First-principles data

m-ZrO2 (010) slab in vacuum (P21/c, 6 cation layers), adsorbate density 2 HF/27 Å² on each face by HSE06 on r2SCAN+rVV10 geometries (remark: not checked against measurements; sensitive to the arrangement of H) → absolute value of the vacuum-level discontinuity across the film 0.00 eV, Δ(E_vac − E_VBM) relative to the bare film (bulk VBM, mean of the two faces) -0.45 eV
a free-standing (111) film of 5 cation layers cut from monoclinic (P21/c) HfO2, with 1 HF taken up on each face per 49 Å² cell by LDA on r2SCAN+rVV10 geometries (remark: not checked against measurements; sensitive to the arrangement of H) → absolute value of the vacuum-level discontinuity across the film 0.00 eV